Crystal, Space group, System, Theory, Remark, Result
YZn2Ga, No. 194, "(10-10) face, 7.4 Å film", HSE06, -, density of states N(E) averaged over approximately EF ± 0.2 eV 0.357 states/eV per atom
TiRu2Ni3Al4, -, "(110) slab, about 8 Å thick, with Pt for the outermost Al", r2SCAN, -, density of states N(E) averaged over approximately EF ± 0.2 eV 0.747 states/eV per atom
Y2HfRh2, P4/mbm, "(100) surface, 6.9 Å film", v2-sregTM, -, density of states N(E) averaged over approximately EF ± 0.2 eV 1.108 states/eV per atom
TaIr2, No. 141, "(001) face, 12.0 Å film", HSE06, -, density of states N(E) averaged over approximately EF ± 0.2 eV 0.426 states/eV per atom
Ti3Pt2PdZn2Al, No. 38, "(010) face, 19.3 Å film", LDA, -, density of states N(E) averaged over approximately EF ± 0.2 eV 0.804 states/eV per atom
La2Pd2Cu, No. 71, -, r2SCAN, -, density of states N(E) averaged over approximately EF ± 0.2 eV 0.732 states/eV per atom; arithmetic mean of the Voigt and Reuss shear moduli 17.67 GPa; Young's modulus (Voigt–Reuss–Hill average) 49.49 GPa; Poisson's ratio (Voigt–Reuss–Hill average) 0.400; isotropic aggregate VP 3.583 km s⁻¹; transverse sound velocity vt of the polycrystalline aggregate 1.462 km s⁻¹
Ca3Ag2, No. 127, -, PBEsol, -, density of states N(E) averaged over approximately EF ± 0.2 eV 0.754 states/eV per atom
Sc5Co4Ga, No. 123, -, LDA, -, density of states N(E) averaged over approximately EF ± 0.2 eV 0.554 states/eV per atom; highest spin magnetic moment among all atomic sites 0.343 Bohr magnetons
Pt2PdGe4, No. 166, -, PBEsol, -, density of states N(E) averaged over approximately EF ± 0.2 eV 0.339 states/eV per atom
TiAl6, No. 12, "(100) face, 9.5 Å film", r2SCAN, -, density of states N(E) averaged over approximately EF ± 0.2 eV 0.529 states/eV per atom
AuCu, No. 141, "(110) face, 12.0 Å film", vdW-DF3-opt2, -, density of states N(E) averaged over approximately EF ± 0.2 eV 0.283 states/eV per atom
ZrTiZnGa, No. 119, "(100) face, 6.2 Å film", r2SCAN, -, density of states N(E) averaged over approximately EF ± 0.2 eV 1.005 states/eV per atom
YScSb2, Pmmn, "(010) surface, 12.0 Å film", r2SCAN, -, density of states N(E) averaged over approximately EF ± 0.2 eV 0.096 states/eV per atom
ordered Hf0.5Ti0.5Se1.5Te0.5, No. 6, -, rVV10, -, density of states N(E) averaged over approximately EF ± 0.2 eV 0.285 states/eV per atom
Hf2NbAg, P4/mmm, "(110) surface, 7.1 Å film", r2SCAN, doubtful, density of states N(E) averaged over approximately EF ± 0.2 eV 1.294 states/eV per atom
SrNi2P2, No. 139, -, PBEsol, -, density of states N(E) averaged over approximately EF ± 0.2 eV 0.630 states/eV per atom
CoNi, No. 187, "(11-20) face, 3.7 Å film", BEEF-vdW, -, density of states N(E) averaged over approximately EF ± 0.2 eV 1.627 states/eV per atom; spin polarization P close to the Fermi level -82.33 %; highest spin magnetic moment among all atomic sites 1.914 Bohr magnetons
TiRuCoAl, No. 216, "(110) face, 10.4 Å film", LDA, -, density of states N(E) averaged over approximately EF ± 0.2 eV 0.571 states/eV per atom
ScRhCuAl, No. 216, "(110) face, 10.9 Å film", SG4, -, density of states N(E) averaged over approximately EF ± 0.2 eV 0.611 states/eV per atom
CaMnIrGe2, No. 119, "(100) face, 6.0 Å film", HSE06, -, density of states N(E) averaged over approximately EF ± 0.2 eV 0.301 states/eV per atom; spin polarization P close to the Fermi level 0.14 %; highest spin magnetic moment among all atomic sites 4.066 Bohr magnetons
CaPd4In2, I4/mcm, "(101) surface, 11.6 Å film", r2SCAN, -, density of states N(E) averaged over approximately EF ± 0.2 eV 0.431 states/eV per atom
AgInBi, F-43m, "(110) surface, 9.6 Å film", HSE03, doubtful, density of states N(E) averaged over approximately EF ± 0.2 eV 0.494 states/eV per atom
Ti2VFe, No. 123, "(110) face, 8.3 Å film", HSE03, -, density of states N(E) averaged over approximately EF ± 0.2 eV 0.789 states/eV per atom
CaAu2GaGe, No. 129, "(100) face, 4.3 Å film", HSE06, doubtful, density of states N(E) averaged over approximately EF ± 0.2 eV 0.296 states/eV per atom